Computed values

Formula & Symmetry & Case & Method & Remark & Electron work function [eV] \\
\hline
Zr2IrAuSn2 & No. 160 & (11-20) surface plane, 6.8-Å-thick slab & r2SCAN & - & 4.32 \\
CdSiS3 & No. 156 & two-dimensional (2D) nanosheet, 2 layers thick & LDA & doubtful & 5.13 \\
Ta4SeS & No. 99 & (110) surface plane, 9.4-Å-thick slab & revPBE & - & 4.02 \\
NbSiC2 & No. 160 & (11-20) surface plane, 9.6-Å-thick slab & LDA & - & 4.31 \\
CoAl & - & (110) film, about 8 Å thick & PBE & - & 4.69 \\
Sb2Se3 & - & selenium-site arsenic (site 2 of 3) in a sheet, 16.7% As doping & LDA & doubtful & 4.95 \\
VIr3 & No. 221 & (111) surface plane, 6.6-Å-thick slab & r2SCAN & - & 5.35 \\
ZrP2 & No. 62 & (010) surface plane, 7.0-Å-thick slab & PBEsol & - & 4.46 \\
TaNbP2 & Pc & (010) surface, 4.7 Å film & PBEsol & - & 4.66 \\
Zr2GaBi & No. 38 & (010) surface plane, 5.9-Å-thick slab & PBE & - & 3.79 \\
ZrGeSi & No. 15 & (001) surface plane, 4.5-Å-thick slab & PBE & - & 3.61 \\
FeCo2Si6 & No. 164 & (10-10) surface plane, 13.0-Å-thick slab & WC & doubtful & 4.67 \\